First-principles data

According to DFT (LDA), AlGaSc2N4 (C2/m) has a harmonic average of the effective mass of holes over crystal directions of 0.568 m_0. According to PET-OMat-S (machine-learned potential), FeMn2Ge (F-43m) has a G_Hill of 104.8 GPa, a polycrystalline Young's modulus (Hill) of 270.1 GPa, an elastic stiffness coefficient c11 of 307.8 GPa, an elastic stiffness coefficient c12 of 165.5 GPa, an elastic stiffness coefficient c44 of 135.8 GPa and a Hill-averaged Poisson ratio of 0.289.